Simulation summary

clean (0001) facet of Ru, reaction [C4H9S]* + Ru(EtCp)(dmpd) → dmpd* + [C4H9S]Ru(EtCp) (Ru(EtCp)(dmpd) = (2,4-dimethylpentadienyl)(ethylcyclopentadienyl)ruthenium) at a full inhibitor layer of butanethiol (bound by BuSH → C4H9S* + ½ H2; 5.7 per nm²), less one molecule per cell,, in-plane cell area 1.57 nm²; rev-vdW-DF2//r2SCAN+rVV10 (remark: not checked against measurements; a higher saddle may lie on the way; from a constrained structure, not a true saddle); apparent barrier (transition state vs. separated reactants) 3.05 eV; activation energy Ea referenced to the adsorbed state 3.60 eV
amorphous SiO₂ with 4.1×10¹⁴ OH/cm², reaction Ru(tmm)(CO)3 → Ru(tmm)(CO)2* + CO (Ru(tmm)(CO)3 = tricarbonyl(trimethylenemethane)ruthenium) at a full inhibitor layer of 1,3-dimethylimidazol-2-ylidene (bound by IMe + H* → C5H9N2*; 0.7 per nm²), in-plane cell area 1.45 nm²; rev-vdW-DF2//r2SCAN+rVV10 (remark: not checked against measurements; from a constrained structure, not a true saddle; one patch of a glass that a learned potential made; the slab has a lower form); apparent barrier (transition state vs. separated reactants) 1.04 eV; activation energy Ea referenced to the adsorbed state 1.67 eV; change in transition-state energy on inhibition, inhibited minus uninhibited, most favourable site on each surface -0.05 eV
clean (110) facet of W, reaction Hf(NMe2)4 → C8H23HfN4* + H* (by C-H scission; Hf(NMe2)4 = tetrakis(dimethylamido)hafnium) at a full inhibitor layer of diethyl sulfide (bound by Et2S → C2H5S* + C2H5*; 2.7 per nm²), in-plane cell area 1.48 nm²; optB88-vdW//r2SCAN+rVV10 (remark: not checked against measurements; the inhibitors move aside, over an unknown barrier); apparent barrier (transition state vs. separated reactants) 0.68 eV; activation energy Ea referenced to the adsorbed state 1.61 eV; change in transition-state energy on inhibition, inhibited minus uninhibited, most favourable site on each surface 3.60 eV; energy of the adsorbed products relative to the separated reactants -0.02 eV
amorphous Al2O3 with 7.2 OH per nm², reaction OH* + phenol → OPh* + H2O, 1.11 nm² cell; HSE06-D3(BJ)//r2SCAN+rVV10 (remark: r2SCAN+rVV10 missed its lab check on barriers; one patch of a glass that a learned potential made; the slab has a lower form); apparent barrier (transition state vs. separated reactants) -0.45 eV
bare TiN(100), reaction [C4H10O3P]* + Ru(tmm)(CO)3 → [C4H10O3P]Ru(tmm)(CO)2* + CO (Ru(tmm)(CO)3 = tricarbonyl(trimethylenemethane)ruthenium) at a full inhibitor layer of butylphosphonic acid (bound by BuPO3H2 → PC4H10O3* + ½ H2; 5.6 per nm²), 1.78 nm² cell; rev-vdW-DF2//r2SCAN+rVV10 (remark: not checked against measurements; from a constrained structure, not a true saddle); apparent barrier (transition state vs. separated reactants) 9.16 eV
a-Si₃N₄ slab terminated by NH₂ (4.3 nm⁻²) and NH (4.3 nm⁻²), reaction N-H* + Hf(NO3)4 → N-Hf(NO3)3* + HNO3 at a full inhibitor layer of acetic acid (bound by AcOH + NH2* → C2H3O2* + NH3; 4.3 per nm²), in-plane cell area 1.16 nm²; HSE06-D3(BJ)//r2SCAN+rVV10 (remark: not checked against measurements; from a constrained structure, not a true saddle; its edge-sharing tetrahedra may be unusually reactive; one patch of a glass that a learned potential made; the slab has a lower form); apparent barrier (transition state vs. separated reactants) 0.78 eV; activation energy Ea referenced to the adsorbed state 1.94 eV; change in transition-state energy on inhibition, inhibited minus uninhibited, most favourable site on each surface 1.57 eV
amorphous HfO₂ with 6.7×10¹⁴ OH/cm², reaction [C2H3O2]* + Hf(MeCp)2Me2 → Me* + [C2H3O2]Hf(MeCp)2Me* (Hf(MeCp)2Me2 = dimethylbis(methylcyclopentadienyl)hafnium) at a full inhibitor layer of acetic acid (bound by AcOH + OH* → C2H3O2* + H2O; 6.7 per nm²), in-plane cell area 1.19 nm²; r2SCAN+rVV10 (remark: not checked against measurements; from a constrained structure, not a true saddle; one patch of a glass that a learned potential made); apparent barrier (transition state vs. separated reactants) 1.22 eV; activation energy Ea referenced to the adsorbed state 2.06 eV